DFT results

amorphous InGaZnO4 (a-InGaZnO4), O atom (bonded to 1 Ga and 3 Zn at 1.85 to 2.13 Å), defect-free quenched configuration #6 by r2SCAN with semicore states (remark: such values missed their lab check; a learned potential made the glass) -> oxygen-17 quadrupolar coupling C_Q -2.73 MHz